DFT results

Ni-site Cu at the [11̄0] symmetric tilt Σ3 (111) grain boundary in CsCl-type NiAl, substituting for Ni 2.6 Å from the boundary plane, one solute atom per 0.57 nm² by r2SCAN (remark: not checked against measurements) → segregation energy E_seg (zero: solute substituting in bulk NiAl, negative: bound) -0.02 eV